Computed values

formula; symmetry; theory; splitting of the top two valence bands [eV]
rhombohedral BBrO3Zn2; R-3c; r²SCAN; 0.00
monoclinic Al4Ba6O15Sc2; P2/c; r²SCAN; 0.00
La3IO8; Cmcm; r²SCAN; 0.01
orthorhombic CrKS3; Immm; r2SCAN+rVV10; 0.33
cubic F8GaTl5; F-43m; r²SCAN; 0.00
trigonal CdCl6RbSm; P-31c; r2SCAN+rVV10; 0.00
orthorhombic AuInS3Sn; Cmcm; r²SCAN; 0.08
rhombohedral GaInO6Zn3; R3m; r²SCAN; 0.00
C12H9ClN2O4S; Cc; r2SCAN+rVV10; 0.00
monoclinic Cl4INaPb2; C2/m; r2SCAN+rVV10; 0.36
rhombohedral BrIn2LiS3; R-3m; r²SCAN; 0.00
C8H20NiO4P2S4; P21/c; r2SCAN+rVV10; 0.00
monoclinic Cs2NdSe4Tm; P2/m; r2SCAN+rVV10; 0.00
Sr2P2TeO9; P-1; r²SCAN; 0.11
trigonal CDyF2Ho; P3m1; r²SCAN; 0.00
BaCu2Se2; Fddd; r²SCAN; 0.03
monoclinic O6TeW; P21/c; r²SCAN; 0.00
LiSrGaP2; C2/m; r²SCAN; 0.01
rhombohedral Cs2HgRb2Sb2; R-3m; r2SCAN+rVV10; 0.10
monoclinic Br4Cs2S2U; C2/m; r2SCAN+rVV10; 0.00
KBe2GaF8; C2/m; r²SCAN; 0.00
Cs3PaCl8; I-42m; r2SCAN+rVV10; 0.00
orthorhombic Ba3BrO10P3; P212121; r²SCAN; 0.00
monoclinic zinc selenite; P21/c; r²SCAN; 0.00